First-principles data

AlIn2YN4 in No. 119 by PBE → mass per unit volume 6.644 g/cc, average distance from each atom to its closest neighbor 2.178 Å, lattice parameter a 4.683 Å, lattice parameter c 9.153 Å, average distance from the In site to its 6 nearest neighbors 2.366 Å
GaFe3C in No. 221, (111)-layered antiferromagnetic order by PBE (remark: doubtful) → mass per unit volume 7.505 g/cc